Measurements on B2S3 (P21/c) find a density of 1.93 g/cm³ (monoclinic). With r²SCAN+rVV10, we obtain for boron trisulfide in P2$_1$/c a calculated density of 1.99 g/cc.

With r2SCAN, we obtain for YbMo6Se8 in R-3 a calculated density of 7.34 g/cc.

Calculations on La$_2$Rh$_3$PdSn$_4$ in P-4m2 with r2SCAN yield a calculated density of 8.77 g/cc.

With r2SCAN, we obtain for AlCr$_4$Se$_8$ in F-43m a calculated density of 5.10 g/cc.

Calculations on CePS in Pnma with r2SCAN yield a calculated density of 5.04 g/cc.

With r2SCAN, we obtain for cubic inverse Heusler Mn2RhSn in F-43m (remark: elastically unstable) a calculated density of 8.73 g/cc.

Calculations on Tl3BrCl2 in Immm with r²SCAN+rVV10 yield a calculated density of 6.32 g/cc.

With r²SCAN+rVV10, we obtain for BaMnSe3 in P63/mmc (remark: elastically unstable) a calculated density of 5.70 g/cc.